Calculated properties

The reaction 1/2 H2(g) → H(surface) on initially clean Si(111)-(2×2) adatom–rest-atom surface after adsorption of 10.4 H atoms per nm² (in-plane supercell area: 1.53 nm2) was studied in RPBE//r2SCAN+rVV10 (remark: r2SCAN+rVV10 missed its lab check on metals; a rebuilt layer, which a real surface needn't reach), where its mean reaction energy between zero coverage and this coverage equals -0.64 eV and its average ΔE of reaction over the coverage range from 7.8 per nm² to the present coverage equals -0.27 eV.
Within CCSD(T)//ωB97X-D3(BJ), the gas-phase DEA channel Sb(CF$_{3}$) + e⁻ → Sb⁻ + CF$_{3}$ (remark: not checked against measurements) is found to have a 0 K thermochemical limit for the reaction of 0.99 eV.
(O$_{2}$)_i in amorphous In–Ga–Zn–O (In:Ga:Zn = 5:1:3) (next to a void, where at charge 0 it settles as triplet-state O$_{2}$, both O atoms lacking metal bonds, Fermi level at the bottom of the conduction band, O$_{2}$ gas as the reference state) was studied in r2SCAN (remark: a learned potential made the glass; not checked against measurements, and a related check on crystals missed; without dispersion; one site in one model), where its formation energy of the defect in the 0 charge state equals 0.33 eV, its formation energy of the defect in the -1 charge state equals 0.39 eV and its formation energy of the defect in the -2 charge state equals 0.83 eV.
A Zn atom (bonded to 4 O at 1.93 to 2.07 Å) in amorphous ternary oxide containing gallium and zinc in a mole ratio of 1 to 5 (defect-free quenched configuration #1) was studied in r2SCAN with semicore states (remark: such values missed their lab check; a learned potential made the glass), where its ⁶⁷Zn quadrupole coupling C_Q (eQV_zz/h) equals 13.6 MHz.
decomposition of adsorbed Hf(NH$_{2}$)Cl to adsorbed HfCl and adsorbed NH$_{2}$ on Hf/N-terminated HfN(100) was studied in optB88-vdW//rev-vdW-DF2 (remark: this method puts whole depositions too far uphill; the program warned about an electronic state), where its reaction energy with each species adsorbed separately equals 1.42 eV.
Within r2SCAN with spin–orbit coupling + Boltzmann transport with a constant mean free path, BaCu (space group P6$_{3}$/mmc, hexagonal) (crystal structure from r2SCAN) (remark: the same calculation in r2SCAN missed its lab check; without dispersion, so weakly bound layers or chains may lie too far apart; a component's sign depends on the scattering that is assumed) is found to have a normal Hall coefficient at 295 K (low field along a, negative for n-type conduction) of -6.12 ×10⁻¹⁰ m³/C, an ordinary weak-field Hall coefficient at 295 K with the field along the c axis (negative for electron-like carriers) of -4.97 ×10⁻¹⁰ m³/C and a direction-averaged ordinary low-field Hall coefficient R$_{H}$ at 295 K (negative for electrons) of -5.74 ×10⁻¹⁰ m³/C.
Within ωB97M-V//ωB97X-D3(BJ), gaseous Nb(NH2) (name: amidoniobium) (remark: not checked against measurements) is found to have an IE_v of 6.47 eV, an adiabatic ionisation potential (AIP) of 6.45 eV, an EA (vertical) of 0.55 eV, an adiabatic electron affinity E$_{ea}$ of 0.58 eV and an anion vertical detachment energy of 0.58 eV.
Within transition-state theory on r2SCAN+rVV10, the reaction Si-N + HBr → Si-Br + H-N of one molecule with one Si-N bond in amorphous Si2N2O (at one 1.75 Å bond picked as typical, with the attacked Si bonded to 2 O and 2 N, and the leaving N to 3 Si at angles of 131° and 132° to the bond) (remark: not checked against measurements; a learned potential made the glass; rough, as the saddle's unstable mode wasn't resolved; no tunnelling or back reaction) is found to have a log₁₀ A (pre-exponential factor A in s⁻¹, with zero-point correction, 25 °C) of 11.9, a log₁₀ of the elementary-step rate constant in s⁻¹ once the molecule has reached the bond, at 400 °C of 1.0, a log10 of the reaction rate per bond in s⁻¹ at 400 °C, in equilibrium with the gas at 1 bar of -18.3, a log₁₀ A (pre-exponential factor A in s⁻¹, with zero-point correction, 400 °C) of 12.3, a log₁₀ of the elementary-step rate constant in s⁻¹ once the molecule has reached the bond, at 900 °C of 5.9 and a log10 of the reaction rate per bond in s⁻¹ at 900 °C, in equilibrium with the gas at 1 bar of -8.5.
Zr dopant on the Hf site at the 180° (010) domain wall in orthorhombic Pca2_1 HfO$_{2}$ (DW type: tetragonal pattern conserved with no polar-layer offset, charge: 0, defect position in nonpolar parent cell: (0, 0, 0), DW area per defect: 53 Å²) was studied in r2SCAN+rVV10, where its shortest bond length of Zr at its most favorable position at the domain wall equals 2.03 Å, its q$_{Bader}$(Zr) at the most stable domain-wall site equals 2.70 e, its shortest Zr bond length in the preferred domain equals 2.03 Å and its Bader charge on Zr in the energetically favoured domain equals 2.69 e.
An F atom (in C4F6; bonded to C; F-C 1.30 Å; one of 2 alike) of reacted octafluorocyclobutane (split into C4F6 (on Ti) and 2 × F (on Ti)) on bare TiN(100) surface (areal coverage of 0.86 per square nanometer) was studied in RPBE ΔSCF on r2SCAN+rVV10 geometries (remark: not checked against measurements; other products may be lower; a charge-transfer final state, so the main line may lie higher), where its F 1s binding energy shift relative to F bonded to C in gas-phase C$_{4}$F$_{8}$ (work function of the adsorbate-free surface added) equals -2.82 eV.
The reaction O-H* + MoCl5 → O-MoCl4* + HCl at a full inhibitor layer of tris(dimethylamino)(methyl)silane (bound by SiMe(NMe2)3 + H* → SiC5H15N2* + C2H7N; 1.4 per nm²) on a-SiO$_{2}$ slab with 4.1 surface OH per nm² (1.45 nm² periodic slab model) was studied in rev-vdW-DF2//r2SCAN+rVV10 (remark: not checked against measurements; from a constrained structure, not a true saddle; one patch of a glass that a learned potential made; the slab has a lower form), where its energy of the transition state with respect to the separated reactants equals 0.01 eV and its transition-state destabilization by the inhibitor (positive if raised), inhibited minus uninhibited surface at their respective best sites equals 0.32 eV.
The reaction Fe(PMe3)* + PMe3(g) → Fe(PMe3)2* at a top Fe atom (originally bonded to 5 Cl) on FeCl$_{2}$ (10$\bar{1}$4) (in-plane supercell area: 1.50 nm2) was studied in RPBE//r2SCAN+rVV10 (remark: not checked against measurements; its electronic state is in doubt), where its ΔE$_{rxn}$ for the ligand-uptake step equals 0.39 eV.